Al5 N2 P2 Sb1 (space group I-4m2) was studied in revTPSS (remark: doubtful: it includes the strain energy of another functional's geometry), where its formation enthalpy equals -0.49 eV per atom.
Ca1 F6 Re1 (space group R-3m) was studied in AM05 (remark: doubtful: it includes the strain energy of another functional's geometry), where its formation enthalpy equals -2.52 eV per atom.
Mo1 Ta1 W6 (space group P4/mmm) was studied in BLYP (remark: doubtful: it includes the strain energy of another functional's geometry), where its formation enthalpy equals -0.02 eV per atom.
Ag2 Cd1 S1 Si1 Te3 (space group P1) (P1 ordering, 50% unlike pairs) was studied in r²SCAN, where its formation enthalpy equals -0.29 eV per atom.